Computed values

CoWB (No. 62) by r2SCAN, Reuss's bound at 300 K → BR (300 K, r2SCAN) 344.9 GPa
t-ZrO2 by r2SCAN, Reuss's bound at 300 K → BR (300 K, r2SCAN) 169.0 GPa; vs experimental value: ZrO2 (phase not stated): bulk modulus 212 GPa
Pa2GeS (P4/mmm) by r2SCAN, Reuss's bound at 300 K → BR (300 K, r2SCAN) 118.1 GPa